Formula & Symmetry & System & Method & Remark & Binding energy of the complex for Si$_{\mathrm{Hf}}^{-}$ + Y$_{\mathrm{Hf}}^{-}$ ⇌ (Si$_{\mathrm{Hf}}$–Y$_{\mathrm{Hf}}$)$^{2-}$ (energy released on pairing) [eV] \\
\hline
monoclinic hafnium dioxide & P2$_1$/c, monoclinic & Si–Y defect pair (SiHf–YHf) & r2SCAN & some electrons of Si_Hf–Y_Hf(-2) may be the host's own & 0.07 \\